With HSE06 hybrid DFT, we obtain for the (001) facet of ordered Ge0.4Si0.6 [C2/c, #15] (film thickness: 9.3 Å, termination: H) an ionization potential (IP) of 5.19 eV.
With HSEsol, we obtain for the (100) surface of Cs2CuAuCl2Br4 [I4/mmm] (7.5 Å film) an ionization potential (IP) of 6.74 eV.
With optPBE-vdW, we obtain for Cd substituting for In (site 3 of 6) in In3N2P [P3m1] (1 in 18) an average DOS within approximately ±0.4 eV of the Fermi level of 0.104 states/eV per atom.
Calculations on a (100) film of TlHBr2 (about 7 Å thick (on the ordered crystal's own axes), with I for the outermost Br) with BEEF-vdW yield an EA of 3.31 eV.
With HSEsol, we obtain for CuZnPt7 [P312, #149] a computed E_g of 0.00 eV.
Calculations on CuFe2Zr2 [C2/c, #15] with PET-OMat-S (machine-learned potential) yield a formation enthalpy of -0.11 eV/atom.
With r2SCAN meta-GGA, we obtain for Hf8C2N3 [C2/m, #12] a volume per atom of 14.6 Å3/atom.
With r2SCAN meta-GGA, we obtain for GaCuZr6Ge [P-6, #174] an average DOS within approximately ±0.4 eV of the Fermi level of 1.071 states/eV per atom and a ΔE_mix vs. P-62m Zr6CuGa2 and P-62m Zr6CuGe2 of 1.149 meV/atom.
Calculations on KRbSnI6 [Pc] with r2SCAN meta-GGA yield a mean separation ⟨d⟩ between potassium and its 8 closest neighbors of 3.766 Å and a mean separation ⟨d⟩ between rubidium and its 8 closest neighbors of 3.815 Å.
Calculations on a neutral beryllium vacancy (12-fold site) in MoBe12 [I4/mmm, #139] (52-atom supercell, Mo-rich conditions) with r2SCAN meta-GGA yield a formation energy E_f of 1.73 eV.
Calculations on the (010) surface of Ba5SnS6 [C2/m] (13.3 Å film) with r2SCAN+SOC (remark: doubtful: it includes the strain energy of another functional's geometry) yield a surface energy σ of 0.60 J m⁻².
With DFT-LDA, we obtain for Ge substituting for P (site 2 of 4) in a sheet of SiP2 (1 in 32) an ionization potential (IP) of 5.37 eV.